Within r²SCAN, Ru at the Rh Σ11 (113) symmetric tilt GB with [11̄0] tilt axis (fcc) (solute at the Rh site with the most free volume, 1 atom per 0.84 nm²) (remark: this method missed its lab check) is found to have a solute binding energy relative to a substitutional site in bulk Rh, negative if bound of 0.09 eV.